r2SCAN+U gives iron gallium oxide (Fe<sub>11</sub>Ga<sub>13</sub>O<sub>32</sub>) (P-1) a computed smallest direct gap of 0.67 eV.

HSE06 hybrid DFT predicts that NaNd(SeO<sub>4</sub>)<sub>2</sub> (I-4m2) (remark: 4f levels left out) has a computed smallest direct gap of 5.78 eV.

HSE06 hybrid DFT gives RbScGeS<sub>4</sub> (P2<sub>1</sub>/m) a computed smallest direct gap of 2.72 eV and a bandgap calculated with spin–orbit coupling (SOC) of 2.70 eV.

HSE06 hybrid DFT predicts that SrNpVO6 (P312) has a computed smallest direct gap of 2.44 eV.

HSE06 hybrid DFT gives CaGdCuTeSe<sub>2</sub> (Cmcm) a computed smallest direct gap of 1.43 eV and a bandgap calculated with spin–orbit coupling (SOC) of 1.36 eV.

HSE06 hybrid DFT gives ZnGaON (Pca2<sub>1</sub>) a computed smallest direct gap of 2.68 eV and a bandgap calculated with spin–orbit coupling (SOC) of 2.68 eV.

HSE06 hybrid DFT predicts that cesium thallium indium bromide (CsTlIn<sub>2</sub>Br<sub>8</sub>) (I-4) has a computed smallest direct gap of 4.17 eV, a bandgap calculated with spin–orbit coupling (SOC) of 3.90 eV and a computed direct gap E<sub>g</sub>,dir with spin-orbit coupling included of 3.98 eV.

HSE06 hybrid DFT predicts that cesium zinc vanadium chloride (CsZnVCl<sub>6</sub>) (C2) has a computed smallest direct gap of 3.04 eV.

r2SCAN+U gives LiAc3V2O9 (C2) a computed smallest direct gap of 0.93 eV and a bandgap calculated with spin–orbit coupling (SOC) of 0.91 eV.

HSE06 hybrid DFT predicts that tetragonal Gd<sub>2</sub>Mo<sub>3</sub>O<sub>12</sub> has a computed smallest direct gap of 5.10 eV.

HSE06 hybrid DFT predicts that LiSrN (P42/mmc) has a computed smallest direct gap of 1.74 eV and a bandgap calculated with spin–orbit coupling (SOC) of 1.13 eV.

HSE06 hybrid DFT gives zinc chromium selenide (Zn<sub>4</sub>CrSe<sub>5</sub>) (Cm) a computed smallest direct gap of 1.41 eV.

HSE06 hybrid DFT gives Rb2Li2ZrS4 (C2/m) a computed smallest direct gap of 2.26 eV and a bandgap calculated with spin–orbit coupling (SOC) of 2.25 eV.

HSE06 hybrid DFT predicts that francium copper fluoride (FrCuF<sub>4</sub>) (P4/mbm) has a computed smallest direct gap of 3.81 eV, a bandgap calculated with spin–orbit coupling (SOC) of 3.52 eV and a computed direct gap E<sub>g</sub>,dir with spin-orbit coupling included of 3.67 eV.

HSE06 hybrid DFT predicts that thallium erbium thulium telluride (Tl<sub>3</sub>Er<sub>2</sub>TmTe<sub>6</sub>) (C2/m) (remark: 4f levels left out) has a computed smallest direct gap of 1.50 eV, a bandgap calculated with spin–orbit coupling (SOC) of 0.83 eV and a computed direct gap E<sub>g</sub>,dir with spin-orbit coupling included of 1.24 eV.

HSE06 hybrid DFT predicts that C<sub>12</sub>H<sub>9</sub>NO<sub>3</sub>S<sub>2</sub> (P-1) has a computed smallest direct gap of 2.80 eV and a bandgap calculated with spin–orbit coupling (SOC) of 2.77 eV.

HSE06 hybrid DFT predicts that barium bismuth copper oxide (Ba<sub>2</sub>BiCu<sub>3</sub>O<sub>6</sub>) (P4/mmm) has a computed smallest direct gap of 2.29 eV.

HSE06 hybrid DFT gives CaLaCrSnO<sub>6</sub> (Pc) a computed smallest direct gap of 3.93 eV and a bandgap calculated with spin–orbit coupling (SOC) of 3.91 eV.

r2SCAN meta-GGA predicts that InAsO<sub>3</sub> (Pnma) has a computed smallest direct gap of 2.72 eV.

HSE06 hybrid DFT predicts that Rb<sub>3</sub>KPo<sub>2</sub> (P-4m2) has a computed smallest direct gap of 2.23 eV, a bandgap calculated with spin–orbit coupling (SOC) of 1.59 eV and a computed direct gap E<sub>g</sub>,dir with spin-orbit coupling included of 1.62 eV.

r2SCAN+U+rVV10 gives LiMnH<sub>4</sub>P<sub>4</sub>O<sub>14</sub> (P-1) a computed smallest direct gap of 2.33 eV.

HSE06 hybrid DFT gives K3TiCl6 (P21/c) a computed smallest direct gap of 2.81 eV.

HSE06 hybrid DFT gives cesium magnesium zinc chloride (Cs<sub>2</sub>MgZnCl<sub>6</sub>) (R-3m) a computed smallest direct gap of 4.99 eV and a bandgap calculated with spin–orbit coupling (SOC) of 4.99 eV.

HSE06 hybrid DFT gives Zr<sub>3</sub>O<sub>3</sub>N<sub>2</sub> (Cmc2<sub>1</sub>) a computed smallest direct gap of 4.16 eV and a bandgap calculated with spin–orbit coupling (SOC) of 4.08 eV.